Calculated properties

Li<sub>2</sub>BiNbO<sub>6</sub> (No. 148) by PBEsol → lowest optical phonon frequency at Γ (imaginary shown as negative) 123.6 cm⁻¹
YSc<sub>2</sub>In<sub>2</sub>N<sub>5</sub> (No. 160), +1.5% [11-20] uniaxial strain by PBEsol → hole conductivity effective mass (directional harmonic mean) 0.409 m0, total energy per atom referenced to zero strain 2.461 meV per atom, uniaxial stress (tension positive) 4.338 GPa